DFT results

At the r2SCAN with spin–orbit coupling level, monoclinic Sr2AgBr5 [C2/c] shows a VB spin splitting of 0.00 meV, a spin-splitting parameter α of the valence band of 0.00 eV Å, a conduction-electron spin splitting of 0.00 meV and a spin-splitting parameter α of the conduction band of 0.00 eV Å.
At the HSE06 level, tetragonal CuBe2GaTe4 [I-42m] shows a computed smallest direct band-gap energy Eg,dir of 2.34 eV, a computed Eg^SOC of 1.35 eV and a computed smallest direct gap including spin–orbit coupling (SOC) of 2.06 eV.
According to r2SCAN, trigonal V10Ge6B [P-31m] has a bulk modulus B0 of 172 GPa.
According to r2SCAN+rVV10, orthorhombic SrPu2Se4 [Cmcm] has an average volume of strontium atoms by Bader partitioning of 20.0 Å3, an average volume of plutonium atoms by Bader partitioning of 21.5 Å3 and an average volume of selenium atoms by Bader partitioning of 35.2 Å3.